First-principles data

We ran r²SCAN+U on a (0 0 1)-oriented surface of K2NiF4-type CrSr2O4 (top layer O, then Sr, from the bulk band edges) and found that its valence band maximum below the vacuum level is 3.22 eV.

When a neutral B vacancy in BaB2Se6 (Cmce) (B-rich) is calculated with r²SCAN, the formation energy is 2.08 eV.

When nickel on the titanium site (NiTi) in rutile TiO2 (P4_2/mnm, #136) (in the growth that favours it most) is calculated with r²SCAN with HSE06 band edges (remark: further charges may be stable), the E_form at the VBM (q = 0) is 1.71 eV, the E_form at the VBM (q = -1) is 2.69 eV, the E_form at the VBM (q = -2) is 3.88 eV and the E_form at the VBM (q = -4) is 10.71 eV.

We ran r²SCAN with HSE06 band edges on lithium at an interstitial site (Li_i) in Ta3N5 (Cmcm, #63) and found that its transition level ε(+1/0) measured from the VBM is 2.23 eV and its transition level ε(+1/0) measured down from the CBM is 0.00 eV.

When RuAu2F8 (P-1, #2) is calculated with HSE, the calculated 1L band gap is 0.95 eV.

When a (1 0 0)-oriented surface of VP2O7 (P2_1, #4) (top layer O, then O, from the bulk band edges) is calculated with HSE, the valence band maximum below the vacuum level is 9.45 eV.

When an antimony-on-sulfur antisite defect (SbS) in Al4CdSb4S (R3m, #160) is calculated with DD-RSH-CAM, the transition level ε(0/-1) measured from the VBM is 0.05 eV and the transition level ε(0/-1) measured down from the CBM is 1.40 eV.

When interstitial S in Sr2ZnS3 (Pnma) is calculated with r²SCAN with HSE06 band edges, the number of singly occupied orbitals in the +2 charge state is 0.00, the number of singly occupied orbitals in the +1 charge state is 1, the number of singly occupied orbitals in the 0 charge state is 0.00 and the number of singly occupied orbitals in the -2 charge state is 0.00.

When a neutral nitrogen-site vacancy (VN) in InTi2N MAX phase (N-rich) is calculated with r²SCAN, the energy of formation with atoms fixed at their unrelaxed positions is 4.88 eV and the variation of the total magnetic moment is 0.0 Bohr magnetons.

When fluorine on the sulfur site (FS) in Li3BS3 (Pnma, #62) (site 4c at 0.3 0.25 0.16) is calculated with r²SCAN with HSE06 band edges, the transition level ε(+1/0) measured from the VBM is 2.71 eV and the transition level ε(+1/0) measured down from the CBM is 1.43 eV.

We ran r²SCAN on a (1 0 1)-oriented surface of Mg2BaF6 (P4/mmm, #123) (top layer a half layer of F, then F and MgF, from the bulk band edges) and found that its CBM depth below vacuum is 0.52 eV.

We ran HSE on the gallium–zinc complex (GaSi–ZnSi) in Si-I and found that its pairing energy for Ga_Si^-1 + Zn_Si^+1 -> (Ga_Si-Zn_Si)^0 (positive = bound) is 1.18 eV and its pairing energy for Ga_Si^-1 + Zn_Si^0 -> (Ga_Si-Zn_Si)^-1 (positive = bound) is 0.95 eV.